Computed values

ReO3Me adsorbed on bare Cu(111), coverage 1.14 per nm², intact
functional: r2SCAN+rVV10
shortest bond from adsorbate Re to surface Cu: 2.56 angstrom
shortest bond from adsorbate O to surface Cu: 2.00 angstrom
largest change in Re-O bond length on adsorption: 0.255 angstrom
largest change in Re-C bond length on adsorption: 0.025 angstrom
largest change in C-H bond length on adsorption: -0.001 angstrom